First-principles data

alpha-quartz SiO2 (P3221), Ge on Si's site next to Ge on Si's site, charge -1, spin 1/2, about C1 symmetry, nucleus: O with 1 Si at 1.60 Å and 1 Ge at 1.75 Å, 3.31 Å from the atom with the most spin by HSE06 hybrid DFT (remark: this charge is never the stable one) => isotropic ¹⁷O hyperfine coupling a -41.5 MHz, axial ¹⁷O hyperfine coupling b (A∥ = a + 2b) -2.03 MHz, quadrupole coupling eQVzz/h of ¹⁷O -6.64 MHz, field-gradient asymmetry η 0.26, net spin on the atom (in its Voronoi cell) 0.034 electrons, net s spin on the atom (in its PAW sphere) 0.004 electrons
Cl_i defect in amorphous In-Ga-Zn oxide, cation ratio In:Ga:Zn = 10:1:1, charge -1, as a chloride ion, with Cl bonded to In at 2.48 Å, In at 2.51 Å by r2SCAN meta-GGA (remark: a learned potential made the glass) => highest harmonic wavenumber of the defect's atoms, with the host held 306 cm-1, Bader charge of that Cl -0.66 e
Pt(MeCp)Me3 adsorbed on fluorinated wurtzite ZnO(10-10), with 11.9 F per nm², 0.75 intact molecules per nm² by RPBE-D3//r²SCAN+rVV10 (remark: not checked against measurements; the surface is metastable, as it has a lower form; a bond of the surface opens) => adsorption energy (negative if bound) -0.97 eV
gas-phase oxidative addition Ir(C2H4)Cp + H2O → IrH(C2H4)Cp(OH) by ωB97M-V//ωB97X-D3(BJ) (remark: this method missed its lab check on transition metals' reaction enthalpies) => reaction enthalpy at 298 K -82.5 kJ/mol, Gibbs energy of reaction at 100 °C and 1 bar -24.7 kJ/mol, Gibbs energy of reaction at 200 °C and 1 bar -9.4 kJ/mol, Gibbs energy of reaction at 300 °C and 1 bar 5.8 kJ/mol, Gibbs energy of reaction at 400 °C and 1 bar 20.8 kJ/mol